First-principles data

Formula; Symmetry; System; Functional; Result
Ti3V3C2N4; C2/m; +1.2% biaxial strain in the (001) plane; GFN1-xTB (tight binding); "strain-induced change in total energy 3.681 meV/atom; mean in-plane stress (negative in compression) 4.870 GPa"
ordered InP0.5As0.5; R3m; +2.4% biaxial strain in the (11-20) plane; GFN1-xTB (tight binding); "strain-induced change in total energy 8.832 meV/atom; mean in-plane stress (negative in compression) 2.203 GPa"
MnZnAl4Te8; C2; -1% biaxial strain in the (001) plane; MACE-MPA-0 (machine-learned potential); "strain-induced change in total energy 1.123 meV/atom; mean in-plane stress (negative in compression) -0.569 GPa"
β-quartz SiO2; -; -0.75% uniaxial strain along [1-100]; r2SCAN+D3(BJ); "strain-induced change in total energy 0.384 meV/atom; uniaxial stress (tension positive) -0.974 GPa"